With r2SCAN+rVV10, we obtain for AgAuCl6 (C2/m) a Cl–Cl nearest-neighbor distance of 2.10 angstrom, a NN Au–Cl separation of 2.30 angstrom and a NN Ag–Cl separation of 2.62 angstrom. Calculations on carbon (C) (Fmmm) with r2SCAN+rVV10 yield a C–C nearest-neighbor distance of 1.42 angstrom. Calculations on MgTiZnGa (Pmmm) with r²SCAN yield a NN Mg–Zn separation of 2.77 angstrom and a NN Ti–Ga separation of 2.77 angstrom. With r²SCAN, we obtain for ZrTiCo2Ir2Zn2 (P-4m2) a NN Co–Zn separation of 2.59 angstrom, a NN Ir–Zn separation of 2.59 angstrom, a NN Ti–Co separation of 2.59 angstrom, a NN Ti–Ir separation of 2.59 angstrom and a NN Zr–Ir separation of 2.69 angstrom.